Computed values

When AlB6N4As3 (space group Cm) (on the lattice of AlB6N4P3) is calculated with PBEsol, the near-Fermi-level density of states (DOS, window half-width ≈ 0.4 eV) is 0.092 states/eV per atom. When Nb8CN7 (space group P-3m1) is calculated with PBE, the near-Fermi-level density of states (DOS, window half-width ≈ 0.4 eV) is 0.273 states/eV per atom. We ran rSCAN on TiV3O8 (space group Cm) (-3.6% biaxial strain in the (001) plane) and found that its near-Fermi-level density of states (DOS, window half-width ≈ 0.4 eV) is 0.255 states/eV per atom, its spin polarization around the Fermi energy is 99.68 % and its largest single-site spin moment (m_max) is 1.232 μB. We ran PBE on Mg5In2 (space group C2/m) (+2% biaxial strain in the (100) plane) and found that its near-Fermi-level density of states (DOS, window half-width ≈ 0.4 eV) is 0.362 states/eV per atom. When TiW2MoS8 (space group P3m1) (+3% uniaxial strain along [11-20]) is calculated with GFN1-xTB (tight binding), the near-Fermi-level density of states (DOS, window half-width ≈ 0.4 eV) is 0.260 states/eV per atom, the energy difference ΔE with respect to the unstrained lattice is 7.102 meV per atom and the uniaxial stress (+ tensile, − compressive) is 4.255 GPa. We ran PBE on CdSi4 (space group Fmmm) and found that its near-Fermi-level density of states (DOS, window half-width ≈ 0.4 eV) is 0.310 states/eV per atom. We ran r2SCAN on RuCo2PtSi8 (space group Pmmm) and found that its near-Fermi-level density of states (DOS, window half-width ≈ 0.4 eV) is 0.298 states/eV per atom. We ran r2SCAN on Ruddlesden–Popper Sr3Ru2O7 (space group I4/mmm) and found that its near-Fermi-level density of states (DOS, window half-width ≈ 0.4 eV) is 0.260 states/eV per atom and its spin polarization around the Fermi energy is -80.86 %. When Ni9Al3C (space group P4/mmm) is calculated with vdW-DF-cx, the near-Fermi-level density of states (DOS, window half-width ≈ 0.4 eV) is 0.642 states/eV per atom. We ran LDA on LuNi4P2 (space group P42/mnm) and found that its near-Fermi-level density of states (DOS, window half-width ≈ 0.4 eV) is 0.668 states/eV per atom. We ran PBEsol on LiCu3O8 (space group Amm2) and found that its near-Fermi-level density of states (DOS, window half-width ≈ 0.4 eV) is 0.683 states/eV per atom. We ran r2SCAN on Zr10Al3As3 (space group P-62m) (on the lattice of Zr10Al3Sb3) and found that its near-Fermi-level density of states (DOS, window half-width ≈ 0.4 eV) is 0.552 states/eV per atom.